Calculated properties

When tetragonal (P42/nmc) ZrO2 with Er on 6.25% of the cation sites and compensating vacancies on 1.56% of the O sites (clamped to the polar phase's (111) plane at 0% biaxial strain, in its own lowest orientation, one quasi-random Zr30Er2O63 cell) is calculated with r2SCAN+rVV10, the mean Born dynamical charge of Er is 3.99 e, the mean Born dynamical charge of Zr is 5.41 e and the mean Born dynamical charge of O is -2.70 e.
When Er-substituted m-phase HfO2 (P21/c) with an Er cation fraction of 6.25% and a compensating O-vacancy fraction of 1.56% (stress-free, one quasi-random Hf30Er2O63 cell) is calculated with r2SCAN+rVV10, the mean Born dynamical charge of Er is 3.85 e, the mean Born dynamical charge of Hf is 5.10 e and the mean Born dynamical charge of O is -2.55 e.